{"formula": "MoP", "sg": "P-6m2", "case": "Ti on Mo's site, rich limits set by the pure elements or spontaneous vacancies, ignoring other compounds", "xc": "r2SCAN meta-GGA", "remark": "not checked against measurements", "solution energy (Mo-rich, Ti from bulk Ti) [eV]": -0.95, "solution energy (P-rich, Ti from bulk Ti) [eV]": -2.36}
{"formula": "tungsten", "sg": "Im-3m", "case": "substitutional Au on the W site at the 1/2⟨111⟩ edge dislocation, Burgers vector 1/2⟨111⟩, line along ⟨112⟩, glide plane (110), one defect per 7.7 Å of line", "xc": "DFT (PBEsol)", "distance from Au to its nearest atom (at the core) [Å]": 2.70, "Löwdin charge of Au (at the core) [e]": 0.57, "distance of its best site from the core's centre [Å]": 1.8, "excess Voronoi volume of its best site in the clean core [%]": 16.7}
{"formula": "amorphous In-Zn-O with In:Zn = 1:2", "case": "O atom (bonded to 2 In and 2 Zn; 3.36 Å from the defect) (the lower in coupling of 2 such) at an O vacancy (charge +2; the missing O was bonded to 2 In and 2 Zn; nearest metals Zn at 2.3 Å, Zn at 2.3 Å, In at 2.7 Å, In at 3.0 Å and Zn at 3.0 Å)", "xc": "r2SCAN meta-GGA", "remark": "such values missed their lab check; a learned potential made the glass; the sign means little, as η is near 1", "quadrupole coupling C_Q of ¹⁷O [MHz]": 0.95, "field-gradient asymmetry η": 0.98}
{"formula": "m-HfO2(-111) fluorinated to 18.3 F per nm²", "case": "reaction Hf(hfac)* + 3 F* → Hf vacancy + HfF3(hfac)(g) at a top Hf atom (originally bonded to 6 F; already out on the surface, 6.3 Å from its lattice site), in a rebuilt form of the surface, 1.31 nm² cell", "xc": "HSE06-D3(BJ)//r2SCAN+rVV10", "remark": "not checked against measurements; the surface has many rebuilt forms, and lower ones may exist; the surface is metastable, as it has a lower form", "desorption energy of the etch product [eV]": 2.67}
{"formula": "Si2N2O/Si(001) interface", "case": "Si atom (bonded to 3 N at 1.73 to 1.75 Å; 2.9 Å from the defect's centre; 1.8 Å into the amorphous Si2N2O from the interface) at an N vacancy (charge 0; spin moment 1 μB; 2.7 Å into the amorphous Si2N2O from the interface) in a stack", "xc": "HSE06 hybrid DFT", "remark": "one small model of the interface; atoms move off their sites", "intrinsic-atomic-orbital (IAO) charge of Si (ground state) [e]": 1.08}
{"formula": "α-cristobalite SiO2(101) with 4.9 single silanols per nm²", "case": "band of the O-H stretch of weakly hydrogen-bonded OH bonded to Si (the lower in wavenumber of 2 such; one mode per cell) at the reacting site after the step O-Hf(C5H5)(OH)2* + H2O → O-Hf(OH)3* + CpH (earlier: HfCp(NMe2)3 binds at O-H and loses NMe2 as HNMe2, then H2O replaces the grafted group's NMe2 with OH, releasing HNMe2 (twice)), 1.6 nm² cell", "xc": "DFT (PBEsol)", "remark": "such values missed their lab check in r2SCAN+rVV10; the product may have lower forms", "harmonic wavenumber [cm-1]": 3517}
{"formula": "β-phase Si3N4(0001) with mixed surface termination, 6.0 NH2 plus 6.0 NH per nm²", "case": "etch step (*N)2(*NH)SiF + HF(g) + NH3(g) → (*N)(*NH)SiF2 + *NH + NH3(g) (HF breaking the Si-N back bond (to *N), with NH3 as the proton's relay), 1.50 nm² cell", "xc": "HSE06-D3(BJ)//r2SCAN+rVV10", "remark": "not checked against measurements; a proton is already shared or passed in the adsorbed state", "co-adsorption energy of both molecules before reaction (negative if bound) [eV]": -1.12}
{"formula": "reactant complex of the gas-phase protolysis Ru(Me-amd)2(CO)2 + HCOOH → Ru(Me-amd)(HCOO)(CO)2 + HMe-amd", "case": "singlet; HMe-amd: N,N'-dimethylacetamidine, Me-amd: N,N'-dimethylacetamidinate", "xc": "ωB97X-D3(BJ)", "Ru-N distance (bond that the reaction breaks) [Å]": 2.09, "Ru-N Mayer bond order (bond that the reaction breaks)": 0.92, "H-O distance (bond that the reaction breaks) [Å]": 1.02, "H-O Mayer bond order (bond that the reaction breaks)": 0.88, "Ru-O distance (bond that the reaction forms) [Å]": 3.84, "Ru-O Mayer bond order (bond that the reaction forms)": 0.00}